Simulation summary

K (Im-3m) by PBE+D4 -> elastic modulus C44 3.03 GPa, Voigt-Reuss-Hill Poisson ratio ν_VRH 0.399; vs measured: C44 = 1.88 GPa (bcc, single crystal, 295 K, adiabatic), Poisson's ratio = 0.35 (bcc)
HgSrF3 (R3c) by PET-MAD-S 1.6 (machine-learned potential) -> elastic modulus C44 14.39 GPa
TlKBr2 (P-3m1) by PET-MAD-S 1.6 (machine-learned potential) -> elastic modulus C44 11.32 GPa, Voigt-Reuss-Hill Poisson ratio ν_VRH 0.310, polycrystalline P-wave velocity 2.389 km/s, isotropic aggregate VS 1.254 km/s, θD from elastic constants 125.3 K
AlGa4InSb6 (R3) by PET-OMat-S+D3(BJ) (machine-learned potential) -> elastic modulus C44 21.37 GPa, Voigt-Reuss-Hill Poisson ratio ν_VRH 0.277, empirical Vickers hardness estimate 3.819 GPa, polycrystalline P-wave velocity 3.923 km/s, isotropic aggregate VS 2.178 km/s, θD from elastic constants 232.7 K
B2 CoFe (Pm-3m) by r²SCAN+rVV10 -> elastic modulus C44 148.0 GPa, largest single-site spin moment (m_max) 3.040 μ_B, Voigt-Reuss-Hill Poisson ratio ν_VRH 0.260, polycrystalline P-wave velocity 6.503 km/s, isotropic aggregate VS 3.702 km/s, θD from elastic constants 545.6 K; vs measured: ordered moment = 2.9 μB (for Fe)
TaSiC2 (P3m1) by PET-MAD-S 1.6 (machine-learned potential) -> elastic modulus C44 84.47 GPa, Voigt-Reuss-Hill Poisson ratio ν_VRH 0.275, polycrystalline P-wave velocity 6.711 km/s, isotropic aggregate VS 3.739 km/s, θD from elastic constants 537.8 K
Zn2MgSSe2 (P-3m1) by PBE -> elastic modulus C44 35.00 GPa, Voigt-Reuss-Hill Poisson ratio ν_VRH 0.282, polycrystalline P-wave velocity 4.874 km/s, isotropic aggregate VS 2.686 km/s, θD from elastic constants 334.3 K
SI2 (P4_2/mnm) by rev-vdW-DF2 -> elastic modulus C44 0.31 GPa
wurtzite GaSb by PET-OMat-S (machine-learned potential) -> elastic modulus C44 23.80 GPa, Voigt-Reuss-Hill Poisson ratio ν_VRH 0.240, empirical Vickers hardness estimate 4.132 GPa, polycrystalline P-wave velocity 3.887 km/s, isotropic aggregate VS 2.274 km/s, θD from elastic constants 241.5 K; vs measured: GaSb (F-43m): Knoop hardness = 450 kgf/mm² (300 K), longitudinal speed of sound = 4.26 km/s (298 K), transverse speed of sound = 2.52 km/s; GaSb (sphalerite, F-43m): Poisson's ratio = 0.3; GaSb (zincblende, F-43m): Debye temperature = 266 K (300 K)
InGa4As5 (R3m) by GFN1-xTB (tight binding) -> elastic modulus C44 22.09 GPa
NiFe4 (R-3m) by SevenNet-0 (machine-learned potential) -> elastic modulus C44 57.78 GPa, Voigt-Reuss-Hill Poisson ratio ν_VRH 0.317, polycrystalline P-wave velocity 5.356 km/s, isotropic aggregate VS 2.771 km/s, θD from elastic constants 414.6 K
Sr2NbSnO6 (P4/mmm) by MACE-MPA-0 (machine-learned potential) -> elastic modulus C44 59.08 GPa